Computed values

When Fe7Ga [I4/mmm] is calculated with HSE06, the calculated band gap is 0.00 eV.